Computed values

- bare (010) surface of NiSi (space group Pnma, b < a and b < c), surface Ni atom (bonded to H and 4 Si, and to Si of the adsorbate; 0.2 Å above the adsorbate-free surface's top heavy atom) beside intact adsorbed SiH2(NMe2)2, surface concentration Γ = 0.89 nm⁻²: r2SCAN ΔSCF on r2SCAN+rVV10 geometries (remark: its lab check passed, but had no case like this; the thin slab distorts; the surface is metastable, as it has a lower form) Ni 2p3/2 core-level shift with respect to the substrate line -0.03 eV, initial-state component of the Ni 2p3/2 binding energy shift with respect to the substrate line -0.13 eV, Ni 2p3/2 final-state shift vs. the substrate line 0.10 eV